[GGA-PBEsol] LiAuH2 (space group R-3m), +3% uniaxial strain along [0001]: atomic volume = 10.2 Å³ per atom
[LDA] cubic Ti2MoCu (space group Fm-3m): atomic volume = 14.1 Å³ per atom
[GGA-PBEsol] NaRbSeO4 (space group I-4): atomic volume = 21.8 Å³ per atom
[r²SCAN] YScAl2N4 (space group P4mm): atomic volume = 11.1 Å³ per atom
[GGA-PBEsol] orthorhombic CaMgSeS (space group Amm2): atomic volume = 23.4 Å³ per atom
[LDA] rhombohedral ZrSe2 (space group R-3m), +1.5% (0001) biaxial strain: atomic volume = 25.2 Å³ per atom
[mBEEF] ZnSiN2 (space group R-3m): atomic volume = 8.5 Å³ per atom
[GGA-PBEsol] tetragonal HgCd2S3 (space group I-4m2): atomic volume = 25.0 Å³ per atom